Computed values

L12 Ni$_3$Fe(1 1 1) (4.1 Å film) was studied in PBE, where its surface energy equals 2.0 J/m². Within PW91, Nb$_4$Ag$_3$Al$_6$Si$_3$ (Pmm2) (remark: doubtful: it includes the strain energy of another functional's geometry) is found to have an energy of formation of -0.2 eV per atom. Within WC, PdNi$_3$(1 1 0) (Pmmm) (4.1 Å film) is found to have a density of states within about 0.2 eV of the Fermi level of 1.919 states/eV per atom, a spin polarisation near the Fermi level of -79.07 % and a largest spin moment on one atom of 0.779 μB. An isolated sheet of AgGaBr$_4$ (C2/m) (2 layers) was studied in HSE06@PBE, where its calculated band gap equals 2.4 eV. N substituting for O (site 1 of 4) in Sr3Ti2SnO9 (P4/mmm) (1 in 18) was studied in PBE, where its net spin moment of the cell equals 1 μB and its largest spin moment on one atom equals 0.479 μB. Germanium at the boron position (Ge$_{B}$) in a sheet of BN (1 in 16) was studied in LDA (remark: doubtful), where its ionization potential equals 5.2 eV. IrCuAl$_2$(1 1 0) (P4/mmm) (10.5 Å film) was studied in PET-MAD-S 1.6 (machine-learned potential), where its surface energy equals 1.7 J/m². Within r2SCAN+rVV10, hcp Y(10$\bar{1}$0) (P6$_3$/mmc) (9.3 Å film) is found to have a surface energy of 1.2 J/m². La2OSe2 (P21/c) was studied in PBE+D3(BJ), where its hole mass (harmonic mean over directions) equals 0.751 m_e. Within PET-OMat-S (machine-learned potential), Mg4Cd2P2I5Cl (I4/mmm) (remark: doubtful: the cell and its end members may not have kept one structure) is found to have an energy of mixing from Mg2CdPCl3 and Mg2CdPI3 in the P4/mmm structure of 23.49 meV/atom. Within r²SCAN, VTaC$_2$(1 1 0) (P4/mmm) (6.5 Å film) is found to have a work function of 3.8 eV. Within r²SCAN, a sheet of HfZrS2TeSe is found to have an electron affinity of 5.2 eV. Within PBE+D3(BJ), an isolated sheet of β-GaS (P6$_3$/mmc) (1 layer) is found to have a cleavage energy of 0.3 J/m². Within PET-MAD-S 1.6 (machine-learned potential), antimony at the silicon position (Sb$_{Si}$) in Pt$_2$Si (I4/mmm) (1 in 8) (remark: doubtful) is found to have a substitution energy of 2.1 eV. WTi$_2$VO$_8$ (C222) was studied in PBEsol, where its net moment equals 0.2 μB per atom. Cadmium at the gallium position (Cd$_{Ga}$) (next to 1 Ga and 3 Te) in a sheet of ordered GaTe$_{0.5}$Se$_{0.5}$ (12.5% Cd) was studied in PBEsol, where its calculated widest gap near the Fermi level equals 0.888 eV and its calculated gap between filled and empty levels equals 0.000 eV. Within PBE, rocksalt ScSb(0 0 1) (Fm$\bar{3}$m) (11.8 Å film) is found to have a mean distance to the nearest neighbour of 2.900 Å, a distance between the film's outermost nuclei of 9.123 Å and a shortest distance between two atoms of 2.850 Å. Within PBEsol, LiScTe$_4$ (P2$_1$/c) is found to have a bulk modulus of 35 GPa. Within optB86b-vdW, the (11-20) surface of CaGaGeH (P3m1) (4.2 Å film) is found to have an electron affinity of 3.6 eV. TaRuN(1 0 0) (P4/nmm) (7.6 Å film) was studied in r²SCAN (remark: doubtful: it includes the strain energy of another functional's geometry), where its surface energy equals 2.7 J/m². Within LDA, FeB(0 0 1) (Cmcm) (7.4 Å film) is found to have a net moment of 0.6 μB per atom. Within PBE, Zn$_2$GeS$_4$(1 0 1) (I$\bar{4}$2m) (9.3 Å film) is found to have a surface energy of 0.4 J/m². Within PBE, the (100) surface of Y2ScInN4 (I-4m2) (12.0 Å film) is found to have a mean distance to the nearest neighbour of 2.293 Å, a distance between the film's outermost nuclei of 9.671 Å and a shortest distance between two atoms of 2.195 Å. Within BLYP, Mo substituting for W in W2B (I4/mcm) (under -2% of biaxial strain in the (001) plane, 1 in 16) (remark: doubtful: it includes the strain energy of another functional's geometry) is found to have a substitution energy of -0.1 eV.